Calculated properties

When holes in RbPO2F2 (space group Pnma) is calculated with HSE06 + SOC (remark: The holes are so heavy that they may hop rather than move in bands, which the calculation assumes), the S at carrier concentration 1e+18 cm⁻³ and T = 300 K is 775 μV/K, the S at carrier concentration 1e+19 cm⁻³ and T = 300 K is 576 μV/K, the S at carrier concentration 1e+20 cm⁻³ and T = 300 K is 378 μV/K and the S at carrier concentration 1e+21 cm⁻³ and T = 300 K is 177 μV/K.
We ran r2SCAN + SOC on electrons in CsICl2 (space group R-3m) and found that its S at carrier concentration 1e+18 cm⁻³ and T = 300 K is -656 μV/K, its S at carrier concentration 1e+19 cm⁻³ and T = 300 K is -459 μV/K, its S at carrier concentration 1e+20 cm⁻³ and T = 300 K is -270 μV/K and its S at carrier concentration 1e+21 cm⁻³ and T = 300 K is -132 μV/K.
We ran HSE06 + SOC on hole carriers in Na$_2$Sn(OH)$_6$ (sodium hexahydroxostannate) (space group R$\bar{3}$, no. 148) (remark: The holes are so heavy that they may hop rather than move in bands, which the calculation assumes) and found that its S at carrier concentration 1e+18 cm⁻³ and T = 300 K is 799 μV/K, its S at carrier concentration 1e+19 cm⁻³ and T = 300 K is 600 μV/K, its S at carrier concentration 1e+20 cm⁻³ and T = 300 K is 402 μV/K and its S at carrier concentration 1e+21 cm⁻³ and T = 300 K is 200 μV/K.
We ran r2SCAN + SOC on conduction electrons in In$_2$AgSbTe$_2$ (space group I$\bar{4}$m2, no. 119) (remark: The undoped crystal's own electrons and holes change the coefficient by 10 μV/K or more up to 10¹⁸ per cm³ at 300 K, up to 10¹⁸ at 600 K and up to 10¹⁹ at 900 K, and the second set's often at heavier doping and lower temperature too. Those values hang on the gap, and on giving electrons and holes the same relaxation time. r2SCAN usually makes a gap too narrow. HSE06 gives these bands a gap of 0.28 eV) and found that its S at carrier concentration 1e+18 cm⁻³ and T = 300 K is -91 μV/K and its S at carrier concentration 1e+19 cm⁻³ and T = 300 K is -45 μV/K.
When hole carriers in Sn$_3$O$_4$ (tritin tetroxide) (space group P2$_1$/c, no. 14) is calculated with r2SCAN + SOC, the S at carrier concentration 1e+18 cm⁻³ and T = 300 K is 671 μV/K, the S at carrier concentration 1e+19 cm⁻³ and T = 300 K is 473 μV/K, the S at carrier concentration 1e+20 cm⁻³ and T = 300 K is 277 μV/K and the S at carrier concentration 1e+21 cm⁻³ and T = 300 K is 97 μV/K.
When electrons in ZnSb2O6 (space group P42/mnm) is calculated with r2SCAN + SOC, the S at carrier concentration 1e+18 cm⁻³ and T = 300 K is -317 μV/K, the S at carrier concentration 1e+19 cm⁻³ and T = 300 K is -138 μV/K and the S at carrier concentration 1e+20 cm⁻³ and T = 300 K is -37 μV/K.
When electrons in Mg3ZnO4 (space group Cm) is calculated with HSE06 + SOC, the S at carrier concentration 1e+18 cm⁻³ and T = 300 K is -355 μV/K, the S at carrier concentration 1e+19 cm⁻³ and T = 300 K is -170 μV/K and the S at carrier concentration 1e+20 cm⁻³ and T = 300 K is -48 μV/K.
We ran r2SCAN + SOC on holes in Al2SbP (space group I-42d) and found that its S at carrier concentration 1e+18 cm⁻³ and T = 300 K is 461 μV/K, its S at carrier concentration 1e+19 cm⁻³ and T = 300 K is 277 μV/K, its S at carrier concentration 1e+20 cm⁻³ and T = 300 K is 145 μV/K and its S at carrier concentration 1e+21 cm⁻³ and T = 300 K is 57 μV/K.
We ran HSE06 + SOC on conduction electrons in β-zinc tetraborate and found that its S at carrier concentration 1e+18 cm⁻³ and T = 300 K is -442 μV/K, its S at carrier concentration 1e+19 cm⁻³ and T = 300 K is -248 μV/K, its S at carrier concentration 1e+20 cm⁻³ and T = 300 K is -90 μV/K and its S at carrier concentration 1e+21 cm⁻³ and T = 300 K is -25 μV/K.
When conduction electrons in Mg$_2$B$_{24}$C (space group P$\bar{4}$n2, no. 118) is calculated with HSE06 + SOC, the S at carrier concentration 1e+18 cm⁻³ and T = 300 K is -448 μV/K, the S at carrier concentration 1e+19 cm⁻³ and T = 300 K is -255 μV/K, the S at carrier concentration 1e+20 cm⁻³ and T = 300 K is -100 μV/K and the S at carrier concentration 1e+21 cm⁻³ and T = 300 K is -35 μV/K.
When electrons in CdZnTe2 (space group Cm) is calculated with HSE06 + SOC, the S at carrier concentration 1e+18 cm⁻³ and T = 300 K is -220 μV/K and the S at carrier concentration 1e+19 cm⁻³ and T = 300 K is -74 μV/K.
We ran HSE06 + SOC on hole carriers in Bi$_2$Se$_3$ (bismuth(III) selenide) (space group C2/m, no. 12) and found that its S at carrier concentration 1e+18 cm⁻³ and T = 300 K is 510 μV/K, its S at carrier concentration 1e+19 cm⁻³ and T = 300 K is 317 μV/K, its S at carrier concentration 1e+20 cm⁻³ and T = 300 K is 149 μV/K and its S at carrier concentration 1e+21 cm⁻³ and T = 300 K is 50 μV/K.
When conduction electrons in ordered Hf$_{0.5}$Ti$_{0.5}$S$_3$ (space group Pm, no. 6) is calculated with r2SCAN + SOC (remark: The undoped crystal's own electrons and holes change the coefficient by 10 μV/K or more up to 10¹⁹ per cm³ at 900 K, and the second set's often at heavier doping and lower temperature too. Those values hang on the gap, and on giving electrons and holes the same relaxation time. r2SCAN usually makes a gap too narrow. HSE06 gives these bands a gap of 1.46 eV), the S at carrier concentration 1e+18 cm⁻³ and T = 300 K is -557 μV/K, the S at carrier concentration 1e+19 cm⁻³ and T = 300 K is -360 μV/K, the S at carrier concentration 1e+20 cm⁻³ and T = 300 K is -172 μV/K and the S at carrier concentration 1e+21 cm⁻³ and T = 300 K is -45 μV/K.
When hole carriers in TlSbF$_6$ (thallium hexafluoroantimonate) (space group R$\bar{3}$m, no. 166) is calculated with r2SCAN + SOC, the S at carrier concentration 1e+18 cm⁻³ and T = 300 K is 763 μV/K, the S at carrier concentration 1e+19 cm⁻³ and T = 300 K is 565 μV/K, the S at carrier concentration 1e+20 cm⁻³ and T = 300 K is 366 μV/K and the S at carrier concentration 1e+21 cm⁻³ and T = 300 K is 167 μV/K.
We ran HSE06 + SOC on electrons in CaAl2Si2 (space group P-3m1) and found that its S at carrier concentration 1e+18 cm⁻³ and T = 300 K is -42 μV/K, its S at carrier concentration 1e+19 cm⁻³ and T = 300 K is -44 μV/K, its S at carrier concentration 1e+20 cm⁻³ and T = 300 K is -58 μV/K and its S at carrier concentration 1e+21 cm⁻³ and T = 300 K is -27 μV/K.
When conduction electrons in AlScBi$_2$O$_6$ (space group P2$_1$/c, no. 14) is calculated with r2SCAN + SOC, the S at carrier concentration 1e+18 cm⁻³ and T = 300 K is -576 μV/K, the S at carrier concentration 1e+19 cm⁻³ and T = 300 K is -381 μV/K, the S at carrier concentration 1e+20 cm⁻³ and T = 300 K is -212 μV/K and the S at carrier concentration 1e+21 cm⁻³ and T = 300 K is -104 μV/K.
We ran r2SCAN + SOC on electrons in Be4Si2O7(OH)2 (space group Cmc21) and found that its S at carrier concentration 1e+18 cm⁻³ and T = 300 K is -410 μV/K, its S at carrier concentration 1e+19 cm⁻³ and T = 300 K is -219 μV/K and its S at carrier concentration 1e+20 cm⁻³ and T = 300 K is -72 μV/K.
We ran HSE06 + SOC on conduction electrons in Be$_3$ZnRbF$_9$ (space group P$\bar{6}$c2, no. 188) and found that its S at carrier concentration 1e+18 cm⁻³ and T = 300 K is -430 μV/K, its S at carrier concentration 1e+19 cm⁻³ and T = 300 K is -236 μV/K and its S at carrier concentration 1e+20 cm⁻³ and T = 300 K is -78 μV/K.
When conduction electrons in Y$_2$(CN$_2$)$_3$ (yttrium carbodiimide) (space group C2/m, no. 12) is calculated with HSE06 + SOC, the S at carrier concentration 1e+18 cm⁻³ and T = 300 K is -593 μV/K, the S at carrier concentration 1e+19 cm⁻³ and T = 300 K is -394 μV/K, the S at carrier concentration 1e+20 cm⁻³ and T = 300 K is -197 μV/K and the S at carrier concentration 1e+21 cm⁻³ and T = 300 K is -35 μV/K.
When conduction electrons in γ-MoBi$_2$O$_6$ is calculated with HSE06 + SOC, the S at carrier concentration 1e+18 cm⁻³ and T = 300 K is -573 μV/K, the S at carrier concentration 1e+19 cm⁻³ and T = 300 K is -377 μV/K, the S at carrier concentration 1e+20 cm⁻³ and T = 300 K is -197 μV/K and the S at carrier concentration 1e+21 cm⁻³ and T = 300 K is -64 μV/K.
We ran HSE06 + SOC on hole carriers in Bi$_4$Ca$_3$Ba$_2$ (space group P2$_1$/c, no. 14) and found that its S at carrier concentration 1e+18 cm⁻³ and T = 300 K is 475 μV/K, its S at carrier concentration 1e+19 cm⁻³ and T = 300 K is 283 μV/K, its S at carrier concentration 1e+20 cm⁻³ and T = 300 K is 107 μV/K and its S at carrier concentration 1e+21 cm⁻³ and T = 300 K is 13 μV/K.
When hole carriers in Sb$_3$AsTe$_6$ (space group P2$_1$/m, no. 11) is calculated with r2SCAN + SOC (remark: The undoped crystal's own electrons and holes change the coefficient by 10 μV/K or more up to 10¹⁹ per cm³ at 300 K, up to 10²⁰ at 600 K and up to 10²⁰ at 900 K, and the second set's often at heavier doping and lower temperature too. Those values, of which some even have their sign reversed, hang on the gap, and on giving electrons and holes the same relaxation time. r2SCAN usually makes a gap too narrow. HSE06 gives these bands a gap of 0.28 eV), the S at carrier concentration 1e+18 cm⁻³ and T = 300 K is -74 μV/K, the S at carrier concentration 1e+19 cm⁻³ and T = 300 K is 292 μV/K, the S at carrier concentration 1e+20 cm⁻³ and T = 300 K is 176 μV/K and the S at carrier concentration 1e+21 cm⁻³ and T = 300 K is 35 μV/K.
We ran HSE06 + SOC on conduction electrons in SnCaF$_6$ (space group Fm$\bar{3}$m, no. 225) and found that its S at carrier concentration 1e+18 cm⁻³ and T = 300 K is -448 μV/K, its S at carrier concentration 1e+19 cm⁻³ and T = 300 K is -254 μV/K, its S at carrier concentration 1e+20 cm⁻³ and T = 300 K is -93 μV/K and its S at carrier concentration 1e+21 cm⁻³ and T = 300 K is -22 μV/K.
We ran HSE06 + SOC on conduction electrons in ordered BaTe$_{0.2}$Se$_{0.8}$ (space group Immm, no. 71) and found that its S at carrier concentration 1e+18 cm⁻³ and T = 300 K is -491 μV/K, its S at carrier concentration 1e+19 cm⁻³ and T = 300 K is -296 μV/K, its S at carrier concentration 1e+20 cm⁻³ and T = 300 K is -120 μV/K and its S at carrier concentration 1e+21 cm⁻³ and T = 300 K is -33 μV/K.